Electrons in Sr2Hf7O16 (space group R-3) was studied in HSE06 + spin-orbit coupling, where its highest power factor over relaxation time (300 K) equals 12 ×10¹⁰ W/(m K² s), its highest power factor over relaxation time (600 K) equals 17 ×10¹⁰ W/(m K² s) and its highest power factor over relaxation time (900 K) equals 20 ×10¹⁰ W/(m K² s). Within HSE06 + spin-orbit coupling, electrons in Y6UO12 (space group R-3) (remark: The electrons are so heavy that they may hop rather than move in bands, which the calculation assumes) is found to have a highest power factor over relaxation time (300 K) of 0.57 ×10¹⁰ W/(m K² s), a highest power factor over relaxation time (600 K) of 0.30 ×10¹⁰ W/(m K² s) and a highest power factor over relaxation time (900 K) of 0.20 ×10¹⁰ W/(m K² s). N-type carriers in 3R-Lu₂CCl₂ was studied in r2SCAN + spin-orbit coupling (remark: The undoped crystal's own electrons and holes change the coefficient by 10 μV/K or more up to 10¹⁸ per cm³ at 900 K, and the second set's often at heavier doping and lower temperature too. Those values hang on the gap, and on giving electrons and holes the same relaxation time. r2SCAN usually makes a gap too narrow. HSE06 gives these bands a gap of 1.68 eV), where its highest power factor over relaxation time (300 K) equals 25 ×10¹⁰ W/(m K² s), its highest power factor over relaxation time (600 K) equals 48 ×10¹⁰ W/(m K² s) and its highest power factor over relaxation time (900 K) equals 70 ×10¹⁰ W/(m K² s). Within HSE06 + spin-orbit coupling, n-type carriers in TlAlSe₂ (space group I4/mcm, No. 140) is found to have a highest power factor over relaxation time (with a coefficient of at least 100 microvolt per K, 300 K) of 2.6 ×10¹⁰ W/(m K² s), a highest power factor over relaxation time (with a coefficient of at least 100 microvolt per K, 600 K) of 8.5 ×10¹⁰ W/(m K² s) and a highest power factor over relaxation time (with a coefficient of at least 100 microvolt per K, 900 K) of 19 ×10¹⁰ W/(m K² s).